[optB86b-vdW] NaCl-type BaO: elastic constant C33 = 136 GPa, elastic constant C44 = 33.9 GPa, elastic constant C66 = 33.9 GPa; vs experiment: C44 = 34.4 GPa (cubic, single crystal, 298 K)
[rev-vdW-DF2] diaspore (AlO(OH)): elastic constant C33 = 261 GPa, elastic constant C44 = 93.4 GPa, elastic constant C66 = 125 GPa
[rev-vdW-DF2] α-Mg: elastic constant C33 = 60.2 GPa, elastic constant C44 = 16.5 GPa, elastic constant C66 = 16.2 GPa; vs experiment: C33 = 61.6 GPa (single crystal, 298 K), C44 = 16.3 GPa (hexagonal, single crystal, 298 K, adiabatic), C66 = 16.9 GPa (hexagonal, single crystal, 298 K)
[r²SCAN+rVV10] F3 Mn1 Na1 (Pnma, no. 62): elastic constant C33 = 96.7 GPa, elastic constant C44 = 21.2 GPa, elastic constant C66 = 28.3 GPa